First-principles data

Task: estimate the harmonic transition-state theory on RPBE//rev-vdW-DF2 result for NiSi(111), Ni/Si-terminated: cyclo[CH(SiCl)CHCHCHCH]* → cyclo[CH(Si)CHCHCHCH]* + Cl*.
Answer: log10 of the rate constant of the forward reaction in s⁻¹ at 200 °C 8.1, log10 of the rate constant of the forward reaction in s⁻¹ at 300 °C 9.0, log10 of the rate constant of the forward reaction in s⁻¹ at 400 °C 9.6 and lg(k_rev/s⁻¹) at 300 °C, site-normalised, unit coverages 2.5

Task: estimate the harmonic transition-state theory on optB88-vdW//rev-vdW-DF2 result for the reaction cyclo[C(C(C)(CH3))CHCHC(CH2)CHCH]* → cyclo[C(C(C)(CH3))CHCHC(CH)CHCH]* + H* on Ru(10-11) (remark: the same calculation in rev-vdW-DF2 missed its lab check on barriers).
Answer: log10 of the rate constant of the forward reaction in s⁻¹ at 200 °C 7.7, log10 of the rate constant of the forward reaction in s⁻¹ at 300 °C 8.6, log10 of the rate constant of the forward reaction in s⁻¹ at 400 °C 9.3 and lg(k_rev/s⁻¹) at 300 °C, site-normalised, unit coverages 8.2